crystal & space group & system & theory & H2 adsorption energy ΔE_ads in the molecular state from r2SCAN [eV] \\
\hline
BeSe4Zn3 & No. 121 & (1 0 2) facet & r2SCAN meta-GGA & -0.06 \\
fergusonite LaNbO4 & C2/c & (010) surface & r2SCAN meta-GGA & -0.11 \\
YAl2Si2 & P-3m1 & (10-11) surface & r2SCAN meta-GGA & -0.17 \\
D022 Al3Hf & - & (1 1 2) facet & r2SCAN meta-GGA & -0.56 \\
TiCrC2 & R-3m & (11-20) surface & r2SCAN meta-GGA & -0.41 \\
CdCu2GeSeTe3 & No. 8 & (0 1 0) facet & r2SCAN meta-GGA & -0.07 \\
BaO4Pb3 & No. 190 & (10-10) facet & r2SCAN meta-GGA & -0.09 \\
ErAgAs2 & P4/nmm & (102) surface & r2SCAN meta-GGA & -0.18 \\
BaCu3O4 & No. 65 & (0 0 1) facet & r2SCAN meta-GGA & -0.08 \\
InSc & No. 123 & (1 1 0) facet & r2SCAN meta-GGA & -0.22 \\
Mg6Si2Sr & No. 123 & (1 1 2) facet & r2SCAN meta-GGA & -0.10 \\
C3Ta2Ti & No. 71 & (1 0 3) facet & r2SCAN meta-GGA & -0.13 \\